* YScTl2Se4 (P2/m): LDA (VWN) orientationally averaged effective hole mass (harmonic average) 0.242 m₀
* Rb2CaF2I2 (I4/mmm, No. 139): OFR2 orientationally averaged effective hole mass (harmonic average) 1.017 m₀